SnHgCs2Te4 (100) surface (I-42m, tetragonal), 4.5 Å thick film by HSE06 hybrid DFT -> calculated energy gap 2.22 eV
ordered MnFe2Mg0.5Zn0.5N (I4/mmm, tetragonal) by OFR2 -> net spin moment 1.52 μB per atom
Ni5Cu3Ru (Imm2, orthorhombic) by DFT (PBEsol) -> formation enthalpy 0.11 eV/atom
Al5N4As (Cm), neutral Al vacancy (next to 3 N), 30-atom cell, from the pure elements by r2SCAN meta-GGA -> defect formation energy 4.82 eV